Computed values

K2PbPuS4 (P2/m)
functional: r2SCAN+rVV10
shortest Pu–S distance: 2.67 Å
shortest Pb–S distance: 2.94 Å
shortest K–S distance: 3.11 Å

BaPt2Al5 (Immm)
functional: r2SCAN
shortest Pt–Al distance: 2.38 Å
shortest Ba–Pt distance: 3.52 Å

V6MoGe2 (C2/m)
functional: r2SCAN
smallest vanadium–vanadium separation d_min: 2.48 Å
shortest V–Ge distance: 2.61 Å
shortest V–Mo distance: 2.64 Å

Hf4NbZn5 (P4/mmm)
functional: r2SCAN
shortest Nb–Zn distance: 2.76 Å
shortest Hf–Zn distance: 2.82 Å

C8H11Cl2N3O4 (P-1)
functional: r2SCAN+rVV10
shortest H–N distance: 1.02 Å
shortest C–H distance: 1.08 Å
shortest C–O distance: 1.25 Å
shortest C–N distance: 1.32 Å
shortest C–Cl distance: 1.78 Å

Mn4Co8Ga3Si (R-3m)
functional: r2SCAN
shortest Co–Si distance: 2.37 Å
shortest Mn–Co distance: 2.39 Å
shortest Co–Ga distance: 2.45 Å

ZrNiSiP (P4/nmm)
functional: r2SCAN
shortest Ni–P distance: 2.27 Å
smallest silicon–silicon separation d_min: 2.53 Å
shortest Zr–P distance: 2.72 Å

Y3Pt2Si2 (Cmcm)
functional: r2SCAN
shortest Pt–Si distance: 2.46 Å
shortest Y–Pt distance: 2.95 Å

Ir2HfAl (I4/mmm)
functional: r2SCAN
shortest Ir–Al distance: 2.74 Å
shortest Ir–Hf distance: 2.74 Å

NaTl2InF6 (Fm-3m)
functional: r2SCAN
shortest In–F distance: 2.08 Å
shortest Na–F distance: 2.25 Å
shortest Tl–F distance: 3.06 Å

Mg14CdZnO16 (P4/mmm)
functional: r2SCAN
shortest Mg–O distance: 2.00 Å
shortest Cd–O distance: 2.13 Å
shortest Zn–O distance: 2.13 Å

C18H12Br2N2Pd (P-1)
functional: r2SCAN+rVV10
shortest H–C distance: 1.08 Å
shortest N–C distance: 1.34 Å
smallest carbon–carbon separation d_min: 1.37 Å
shortest N–Pd distance: 2.06 Å
shortest Pd–Br distance: 2.43 Å

Y3Te4 (Pbam)
functional: r2SCAN+rVV10
shortest Y–Te distance: 3.05 Å

CuNb2CS2 (P3m1)
functional: r2SCAN
shortest Cu–S distance: 2.18 Å
shortest Nb–C distance: 2.23 Å

Ti2CuAl3 (R-3m)
functional: r2SCAN
shortest Cu–Al distance: 2.47 Å
smallest titanium–titanium separation d_min: 2.87 Å

Cu2AuGe (Pnma)
functional: r2SCAN
shortest Cu–Ge distance: 2.40 Å
shortest Au–Ge distance: 2.63 Å